Simulation summary

1. LaMn3Cr4O12 in Im-3: derived from the RPA on the spins' coupling (on r²SCAN+U's orbitals) lead of the best antiparallel order over parallel spins by the RPA 8.4 meV per magnetic atom
2. NdCrO3 in Pnma: derived from the RPA on the spins' coupling (on r²SCAN+U's orbitals) lead of the best antiparallel order over parallel spins by the RPA 50 meV per magnetic atom
3. Al4V2O9 in No. 165: derived from the RPA on the spins' coupling (on r²SCAN+U's orbitals) (remark: too small to rank the orders) lead of the best antiparallel order over parallel spins by the RPA 2 meV per magnetic atom
4. CrF5 in No. 57: derived from the RPA on the spins' coupling (on r²SCAN+U's orbitals) (remark: too small to rank the orders) lead of the best antiparallel order over parallel spins by the RPA 3.1 meV per magnetic atom